First-principles data

Formula & Space group & Case & Method & Remark & Result \\
\hline
ethylenediamine-assisted hydrolysis of the Si–N bond in the silicon nitride cluster model Si(OH)3-N(SiH3)2 in aqueous solution & - & 3 further explicit waters, etchant at 1 mol/L, associative path & PBE0-D3(BJ)/SMD//B3LYP-D4 & this method missed its lab check; ωB97M-V's Si-N barriers are far below those from measured etch rates & Gibbs energy barrier at 25 °C (largest rise from the reactants or any minimum reached first) 63.8 kJ/mol; log10 of the Eyring rate per bond in s⁻¹ (25 °C, 1 mol/L of etchant) 1.6 \\
amorphous mixed oxide of indium, gallium and zinc in the atomic proportions 2:1:2 & - & In atom (neighbours O at 2.07, 2.19, 2.26 and 2.61 Å; nearest metal Zn at 2.89 Å; 2.74 Å from the defect) with the most spin in its sphere at an O vacancy holding one H (charge 0; as H on metal; the missing O was bonded to 1 In, 1 Ga and 1 Zn; nearest metals Ga at 1.8 Å, Zn at 1.9 Å, In at 2.7 Å, Zn at 3.0 Å and Zn at 3.3 Å) & HSE06 on r²SCAN geometries & a learned potential made the glass; it may ionize in a larger cell; this form is never the stable one in HSE06 & net s spin on the atom (in its PAW sphere) 0.242 electrons; net p spin on the atom (in its PAW sphere) 0.078 electrons; net d spin on the atom (in its PAW sphere) 0.002 electrons \\
zirconium trialuminide & Pm-3m & zirconium antisite on the aluminum site & DFT (r2SCAN) & - & relaxation volume (216-site supercell) 11.7 Å³; distance from the defect atom to the nearest Al atom 2.88 Å; Bader charge of the Zr defect atom 0.63 e \\
β-Ga2O3(010) prehydroxylated to 5.8 terminal and 5.8 bridging OH per nm² and then covered with 2.9 adsorbed HCl per nm² & - & removal of one surface atom as GaCl3(g), 1.37 nm² cell & HSE06//r²SCAN+rVV10 & not checked against measurements; an upper bound & removal energy (at the easiest site found, with any ligands taken from the surface) 2.66 eV \\
Pca21-phase ZrO2 with Si on 6.25% of cation sites, the Si dopants taking adjacent cation planes normal to the polar phase's c axis in succession & - & stress-free, Zr30Si2O64 cell, uniform polarization reversal through the tetragonal structure & r²SCAN+rVV10 & this method missed its lab check; the path passes a structure below both polar states; real films switch at far lower fields & intrinsic coercive field from the path's steepest slope (forward) 30.4 MV/cm; intrinsic coercive field from the path's steepest slope (backward) 16.7 MV/cm \\
Si0.75Ge0.25 (001) 2x1, clean, fully strained to Si, in-plane strain −1.0% & - & reaction AsH3(g) → AsH2* + H* (dissociative adsorption) at the two atoms of one dimer (bare Ge and bare Ge), 2.36 nm² cell & r²SCAN+rVV10 & one random arrangement of the alloy & zero-point correction to the transition-state energy (relative to the separated reactants) -0.03 eV; zero-point correction to the reaction energy (from the separated reactants to the product) 0.05 eV \\
dehydrated a-SiO2 surface carrying free OH groups (1.4 per nm²) alongside strained, exposed Si atoms & - & O atom (in C5HF6O2; bonded to C, and to Si of the surface) of reacted hexafluoroacetylacetone (enol) (split into C5HF6O2 (on Si) and H (on O)), coverage 0.69 per nm² & PBEsol ΔSCF on r²SCAN+rVV10 geometries & its lab check passed, but had no case like this; one small patch, and a learned potential made the glass; the surface is metastable, as it has a lower form; other products may be lower & core-level O 1s binding energy (from the vacuum level of the adsorbate-free surface, calibrated to one measured line) 539.40 eV; core-level O 1s binding-energy shift (relative to the substrate's own line) 1.23 eV \\
amorphous InGaO_x (In/Ga = 1/2) & - & Ga atom (neighbours O at 1.82, 1.82 and 1.86 Å; nearest metal In at 2.82 Å; 1.54 Å from the defect) at an O vacancy (charge +1; the missing O was bonded to 1 In and 2 Ga; nearest metals Ga at 1.5 Å, Ga at 2.1 Å, In at 2.2 Å, Ga at 3.4 Å and Ga at 3.4 Å) & DFT (r2SCAN) & not checked against measurements; a learned potential made the glass; this method's Ga and In couplings were 30 to 70% too small in two measured radicals; the isotropic part lacks core polarization; this form is never the stable one in HSE06 & isotropic ⁶⁹Ga hyperfine coupling 772 MHz; principal ⁶⁹Ga hyperfine value (smallest in size) 710 MHz; principal ⁶⁹Ga hyperfine value (middle in size) 715 MHz; principal ⁶⁹Ga hyperfine value (largest in size) 890 MHz \\
InGaZnO4 (amorphous, low density, 5.53 g/cm³) & - & In atom (bonded to 6 O at 2.08 to 2.45 Å), defect-free, quenched sample 2 & r²SCAN with semicore states & such values missed their lab check, which had only other elements; a learned potential made the glass & quadrupole coupling C_Q of ¹¹⁵In 261 MHz \\
reaction WH2Cp2* → WH2(Cp)* + (Cp)* on W(110) & - & - & optB88-vdW//rev-vdW-DF2 & this method puts whole depositions too far uphill & reaction energy (each species adsorbed separately) -0.30 eV \\
amorphous SiCN:H with a hydrogen content of 39 at.% (simulation cell Si36N22C28H54) & - & reaction Si-N + H2 → Si-H + H-N of one molecule with one Si-N bond, at one 1.77 Å bond picked for a low product, with the attacked Si bonded to 1 H, 1 N and 2 C, and the leaving N to 1 H and 2 Si at angles of 114° and 121° to the bond & r²SCAN+rVV10 & barely checked against measurements; the glass is a bond-switching model; probably about 0.2 eV too low, to judge by coupled cluster on molecules & transition-state energy (relative to the free gas and the empty glass) 2.16 eV; activation barrier (from the molecule's lowest state beside the bond) 2.24 eV \\
aqueous oxidation of the Si-Si bond of Si(BH3⁻)(SiH3)(OH)-SiH3 (a cluster model of silicon with boron) by HO2⁻ & - & 3 further explicit waters, etchant at 1 mol/L, multistep oxidation & ωB97M-V/SMD//B3LYP-D4 & this method missed its lab check; the change with temperature is unreliable; continuum solvation is poor at so high a charge & Gibbs energy barrier at 80 °C (largest rise from the reactants or any minimum reached first) 70.2 kJ/mol; log10 of the Eyring rate per bond in s⁻¹ (80 °C, 1 mol/L of etchant) 2.5 \\